formula & symmetry & case & method & remark & average DOS within approximately ±0.4 eV of the Fermi level [states/eV per atom] \\
\hline
TiSbTe & C2/m & - & DFT-LDA & doubtful: the average over energy may be far from the value at the Fermi level itself, and can even change the other way & 0.306 \\
Ti₃SiGe₂ & P6₃/mmc & Ta_Ti defect (next to 6 Ge), sublattice concentration 1/18 & HSE & - & 0.272 \\
SrMgCu₁₀ & Pmmm & V_Cu⁰ defect (site 2 of 5), periodic cell with 24 atoms & OFR2 & - & 0.343 \\
Ba₃Ru₂BiO₉ & P3̄m1 & B_O defect (next to 1 Ru), sublattice concentration 1/18 & HSE & doubtful: the cells may differ in a second way, such as a distortion that only some of them made, so their differences needn't come from the stated change & 0.186 \\
Ti₅Ni₄P₄ & P1̄ & - & BLYP & - & 0.703 \\
Pd₇Au₆Sn₃ & P4/mmm & Au_Sn⁰ defect (next to 4 Au and 8 Pd), periodic cell with 32 atoms & HISS & - & 0.240 \\
La₆PtSe₃S₂ & P1̄ & Cᵢ⁰ defect, periodic cell with 36 atoms & GGA-PBEsol & - & 0.558 \\
AuTeH & P1̄ & - & optPBE-vdW & - & 0.137 \\
TiNb₅ & C2/m & - & HSEsol & - & 1.183 \\
HfGeSe₄ & I4₁/a & - & r²SCAN & - & 0.230 \\
MgScAu₂Si₂ & Amm2 & - & r²SCAN+SOC & - & 0.295 \\
Sc₄RhPd₂Ga & R3̄m & - & HSE & - & 0.423 \\